Simulation summary

crystal  space group  case  theory  remark  f_res,min from the phonon scattering phase shifts, sharp or broad resonance [THz]
4H-carborundum  P6_3mc  calcium dopant on a carbon site (CaC), polytype 4H, h site of the C sublattice, charge q = +2, relaxed geometry with off-site Ca  PBEsol (partly with r²SCAN force constants) + T-matrix  not checked against measurements; the defect's scattering is probably a little low; a charged defect's resonance can depend on the cell's size; rough, as its electronic state depends on the k-points  3.7
rhombohedral IGZO (ZnInGaO4)  R3m  beryllium dopant on an indium site (BeIn), ordered supercell, defect charge -1, Be displaced from the lattice site after relaxation  r²SCAN + T-matrix  not checked against measurements; the defect's scattering is probably a little low; a charged defect's resonance can depend on the cell's size; the real, disordered material conducts heat much less well  4.1
ZB gallium(III) arsenide  -  hydrogen dopant on an arsenic site (HAs), charge q = 0, off-site relaxation of H, quasi-interstitial beside the vacant site  r²SCAN + T-matrix  not checked against measurements; rough, as an atom is too loosely held to be harmonic  1.4